DFT results

compound & symmetry & case & functional & calculated energy band gap [eV] & observed \\
\hline
Na$_2$Rb$_2$SeTe & P4mm & - & DD-r2SCANH & 3.78 & - \\
MnCr$_3$Hf$_2$ & R-3m & uniaxially strained by +3.6% along [11-20], zero transverse strain & DFT (PBEsol) & 0.00 & - \\
WSnO$_5$ & Amm2 & at the lattice parameters of IrWO$_5$ & DFT (PBEsol) & 0.00 & - \\
Ta2GeSi3 & P4mm & - & hybrid DFT (HSE06) & 0.00 & TaGe0.5Si1.5 (alloy): band gap 0 eV (metallic, no gap) \\